{"formula": "Cu2ZnGeTe3.75S0.25", "sg": "#82", "case": "chemically disordered alloy", "xc": "HSE06", "calculated band gap E_g [eV]": 0.6}
{"formula": "corundum (aluminium oxide)", "case": "Ga_{Al}-Zn_{Al} associate", "xc": "HSE06", "remark": "some electrons of Ga_Al–Zn_Al(-3) may be the host's own", "(3-/-) charge transition level above the VBM [eV]": 7.86, "(3-/-) charge transition level below the CBM [eV]": 0.25}
{"formula": "CaMg2N2", "sg": "P-3m1", "case": "Ca vacancy", "xc": "r²SCAN with HSE06 band edges", "remark": "further charges may be stable", "(2-/-) charge transition level above the VBM [eV]": 0.71, "(2-/-) charge transition level below the CBM [eV]": 2.54}
{"formula": "(100)-oriented YNiC2 surface", "sg": "#38", "case": "outermost layer Y, subsurface NiC2", "xc": "r²SCAN", "vacuum work function [eV]": 3.8}
{"formula": "(10-10)-oriented rubidium hexafluorohafnate surface", "sg": "#164", "case": "outermost layer Rb, subsurface F", "xc": "r²SCAN", "vertical relaxation of surface rubidium (negative towards the centre of the slab) [Å]": -0.24}
{"formula": "HgBeTe2", "sg": "#122", "case": "Vac_{Te} center", "xc": "DD-RSH-CAM", "(0/2+) charge transition level above the VBM [eV]": 0.58, "(0/2+) charge transition level below the CBM [eV]": 1.54, "(2-/0) charge transition level above the VBM [eV]": 1.16, "(2-/0) charge transition level below the CBM [eV]": 0.96}
{"formula": "V10Mn", "sg": "C2/m", "case": "(010) surface, ending in V10Mn over V10Mn", "xc": "r²SCAN", "sphere-integrated magnetic moment of the topmost manganese atoms [μB]": 3.18}
{"formula": "Y3Ga5O12 garnet", "case": "Vac_{Y} center, in the growth limit that most favours this defect", "xc": "r²SCAN with HSE06 band edges", "remark": "further charges may be stable", "charge-state -2 formation energy (E_F at the VB maximum) [eV]": 9.42, "charge-state -3 formation energy (E_F at the VB maximum) [eV]": 11.80}
{"formula": "(101)-oriented SrTi(PO4)2 surface", "sg": "#12", "case": "outermost layer 2 O, subsurface 2 O and P, from the bulk band edges", "xc": "r²SCAN", "E_vac − E_VBM [eV]": 7.9}
{"formula": "(100)-oriented Sr3Ga3N5 surface", "sg": "#2", "case": "outermost layer N, subsurface 2 Sr, from the bulk band edges", "xc": "r²SCAN", "E_vac − E_CBM [eV]": 1.3}
{"formula": "Ba7Ir6O19", "sg": "C2/m", "case": "(001) surface, ending in Ba over O", "xc": "r²SCAN", "vacuum work function [eV]": 2.6}
{"formula": "zincite (zinc(II) oxide)", "case": "Ag_{Zn}-F_{O} associate", "xc": "HSE06", "binding energy of the complex (energy released on pairing) for Ag_{Zn}× + F_{O}• ⇌ (Ag_{Zn}–F_{O})• [eV]": 0.52, "binding energy of the complex (energy released on pairing) for Ag_{Zn}′ + F_{O}• ⇌ (Ag_{Zn}–F_{O})× [eV]": 0.91}
{"formula": "Ti2Ni", "sg": "#227", "case": "Vac_{Ni}× center, under nickel-rich conditions", "xc": "r²SCAN", "formation energy E_f [eV]": 1.7}
{"formula": "(010)-oriented YScAu6 surface", "sg": "#25", "case": "outermost layer YAu, subsurface 2 Au", "xc": "r²SCAN", "vacuum work function [eV]": 2.9}
{"formula": "(11-20)-oriented AlGeP surface", "sg": "#156", "case": "outermost layer AlGeP, subsurface AlGeP", "xc": "r²SCAN", "surface formation energy [J/m^2]": 1.1}
{"formula": "Ag2CuAsO4", "sg": "#1", "case": "As_{Cu} center, in the growth limit that most favours this defect", "xc": "r²SCAN with HSE06 band edges", "remark": "further charges may be stable", "formation energy (E_F = E_g/2) [eV]": 1.56}